DFT results

K2Na2GeO4 (C2/m, No. 12) was studied in r²SCAN+D3(BJ), where its lowest optical phonon at the zone centre (negative if imaginary) equals -165.1 cm⁻¹, its mean electronic relative permittivity equals 3.394 and its long-wavelength refractive index (mean over directions) equals 1.842.

Within AM05, AgAu (P4/nmm, No. 129) is found to have a density of states within about 0.2 eV of the Fermi level of 0.291 states/eV per atom.